r2SCAN predicts that interstitial C at the asymmetric 61.9° grain boundary (1 -5 5)/(-7 -1 1) (Σ17) in bcc Mo (site ranked 20 of 64 from the most stable by a learned potential, 0.71 solute atoms per nm²) (remark: not checked against measurements) has a segregation energy, E_seg = E(segregated) − E(most stable site in bulk Mo) of -1.41 eV.